r2SCAN+SOC gives free carriers (electrons) in 1:2 ordered perovskite Ba₃CaNb₂O₉ a S at carrier concentration 1e+18 cm⁻³ and T = 300 K of -558 μV/K, a S at carrier concentration 1e+19 cm⁻³ and T = 300 K of -367 μV/K, a S at carrier concentration 1e+20 cm⁻³ and T = 300 K of -219 μV/K and a S at carrier concentration 1e+21 cm⁻³ and T = 300 K of -100 μV/K.

HSE06+SOC gives free carriers (electrons) in GeS [P4/nmm] a S at carrier concentration 1e+18 cm⁻³ and T = 300 K of -460 μV/K, a S at carrier concentration 1e+19 cm⁻³ and T = 300 K of -268 μV/K, a S at carrier concentration 1e+20 cm⁻³ and T = 300 K of -130 μV/K and a S at carrier concentration 1e+21 cm⁻³ and T = 300 K of -77 μV/K.

HSE06+SOC predicts that free carriers (electrons) in barium vanadium selenide (Ba₃V₂Se₈) [R-3m] has a S at carrier concentration 1e+18 cm⁻³ and T = 300 K of -691 μV/K, a S at carrier concentration 1e+19 cm⁻³ and T = 300 K of -493 μV/K, a S at carrier concentration 1e+20 cm⁻³ and T = 300 K of -295 μV/K and a S at carrier concentration 1e+21 cm⁻³ and T = 300 K of -103 μV/K.

HSE06+SOC predicts that holes in SrHfSi3O9 [P-6c2] has a S at carrier concentration 1e+18 cm⁻³ and T = 300 K of 704 μV/K, a S at carrier concentration 1e+19 cm⁻³ and T = 300 K of 505 μV/K, a S at carrier concentration 1e+20 cm⁻³ and T = 300 K of 307 μV/K and a S at carrier concentration 1e+21 cm⁻³ and T = 300 K of 113 μV/K.

HSE06+SOC predicts that free carriers (electrons) in SrCuNb₂O₆F [I-4m2] has a S at carrier concentration 1e+18 cm⁻³ and T = 300 K of -537 μV/K, a S at carrier concentration 1e+19 cm⁻³ and T = 300 K of -340 μV/K, a S at carrier concentration 1e+20 cm⁻³ and T = 300 K of -151 μV/K and a S at carrier concentration 1e+21 cm⁻³ and T = 300 K of -23 μV/K.

r2SCAN+SOC gives holes in Ba6PtS5 [C2/m] (remark: The holes are so heavy that they may hop rather than move in bands, which the calculation assumes) a S at carrier concentration 1e+18 cm⁻³ and T = 300 K of 743 μV/K, a S at carrier concentration 1e+19 cm⁻³ and T = 300 K of 545 μV/K, a S at carrier concentration 1e+20 cm⁻³ and T = 300 K of 347 μV/K and a S at carrier concentration 1e+21 cm⁻³ and T = 300 K of 151 μV/K.

HSE06+SOC predicts that free carriers (electrons) in kermesite (Sb₂OS₂) [P-1] has a S at carrier concentration 1e+18 cm⁻³ and T = 300 K of -528 μV/K, a S at carrier concentration 1e+19 cm⁻³ and T = 300 K of -330 μV/K, a S at carrier concentration 1e+20 cm⁻³ and T = 300 K of -141 μV/K and a S at carrier concentration 1e+21 cm⁻³ and T = 300 K of -12 μV/K.

r2SCAN+SOC predicts that holes in C₁₂H₁₂Br₂CdN₂O₂ [P-1] (remark: The holes are so heavy that they may hop rather than move in bands, which the calculation assumes) has a S at carrier concentration 1e+18 cm⁻³ and T = 300 K of 705 μV/K, a S at carrier concentration 1e+19 cm⁻³ and T = 300 K of 507 μV/K, a S at carrier concentration 1e+20 cm⁻³ and T = 300 K of 309 μV/K and a S at carrier concentration 1e+21 cm⁻³ and T = 300 K of 123 μV/K.

r2SCAN+SOC predicts that free carriers (electrons) in lead selenide (Pb₆Se₅) [C2/m] (remark: The undoped crystal's own electrons and holes change the coefficient by 10 μV/K or more up to 10²¹ per cm³ at 300 K, up to 10²¹ at 600 K and up to 10²¹ at 900 K, and the second set's often at heavier doping and lower temperature too. Those values hang on the overlap, and on giving electrons and holes the same relaxation time. r2SCAN can close a real gap. HSE06 gives these bands no gap) has a S at carrier concentration 1e+18 cm⁻³ and T = 300 K of -15 μV/K, a S at carrier concentration 1e+19 cm⁻³ and T = 300 K of -16 μV/K, a S at carrier concentration 1e+20 cm⁻³ and T = 300 K of -23 μV/K and a S at carrier concentration 1e+21 cm⁻³ and T = 300 K of -31 μV/K.

r2SCAN+SOC gives free carriers (electrons) in lithium magnesium silicide (Li₂MgSi) [P-43m] (remark: The undoped crystal's own electrons and holes change the coefficient by 10 μV/K or more up to 10¹⁹ per cm³ at 600 K and up to 10²⁰ at 900 K, and the second set's often at heavier doping and lower temperature too. Those values, of which some even have their sign reversed, hang on the gap, and on giving electrons and holes the same relaxation time. r2SCAN usually makes a gap too narrow. HSE06 gives these bands a gap of 0.49 eV) a S at carrier concentration 1e+18 cm⁻³ and T = 300 K of -514 μV/K, a S at carrier concentration 1e+19 cm⁻³ and T = 300 K of -324 μV/K, a S at carrier concentration 1e+20 cm⁻³ and T = 300 K of -136 μV/K and a S at carrier concentration 1e+21 cm⁻³ and T = 300 K of -32 μV/K.

HSE06+SOC gives free carriers (electrons) in defect chalcopyrite CdIn₂Te₄ a S at carrier concentration 1e+18 cm⁻³ and T = 300 K of -241 μV/K, a S at carrier concentration 1e+19 cm⁻³ and T = 300 K of -89 μV/K and a S at carrier concentration 1e+20 cm⁻³ and T = 300 K of -53 μV/K.

HSE06+SOC predicts that free carriers (electrons) in AgCuCdSnSe₄ [I-4] has a S at carrier concentration 1e+18 cm⁻³ and T = 300 K of -188 μV/K and a S at carrier concentration 1e+19 cm⁻³ and T = 300 K of -62 μV/K.

HSE06+SOC predicts that free carriers (electrons) in Sn₂SiF₈ [C2/m] has a S at carrier concentration 1e+18 cm⁻³ and T = 300 K of -670 μV/K, a S at carrier concentration 1e+19 cm⁻³ and T = 300 K of -472 μV/K, a S at carrier concentration 1e+20 cm⁻³ and T = 300 K of -276 μV/K and a S at carrier concentration 1e+21 cm⁻³ and T = 300 K of -93 μV/K.

r2SCAN+SOC gives free carriers (electrons) in ordered Ba₀.₇₅Sr₀.₂₅S [Cmmm] a S at carrier concentration 1e+18 cm⁻³ and T = 300 K of -499 μV/K, a S at carrier concentration 1e+19 cm⁻³ and T = 300 K of -304 μV/K, a S at carrier concentration 1e+20 cm⁻³ and T = 300 K of -131 μV/K and a S at carrier concentration 1e+21 cm⁻³ and T = 300 K of -33 μV/K.

r2SCAN+SOC predicts that holes in hafnium sulfide (HfS₂) [R-3m] (remark: The undoped crystal's own electrons and holes change the coefficient by 10 μV/K or more up to 10¹⁸ per cm³ at 900 K, and the second set's often at heavier doping and lower temperature too. Those values hang on the gap, and on giving electrons and holes the same relaxation time. r2SCAN usually makes a gap too narrow. HSE06 gives these bands a gap of 1.80 eV) has a S at carrier concentration 1e+18 cm⁻³ and T = 300 K of 596 μV/K, a S at carrier concentration 1e+19 cm⁻³ and T = 300 K of 397 μV/K, a S at carrier concentration 1e+20 cm⁻³ and T = 300 K of 200 μV/K and a S at carrier concentration 1e+21 cm⁻³ and T = 300 K of 54 μV/K.

r2SCAN+SOC gives free carriers (electrons) in CaZnAsF [P4/nmm] a S at carrier concentration 1e+18 cm⁻³ and T = 300 K of -367 μV/K, a S at carrier concentration 1e+19 cm⁻³ and T = 300 K of -183 μV/K and a S at carrier concentration 1e+20 cm⁻³ and T = 300 K of -65 μV/K.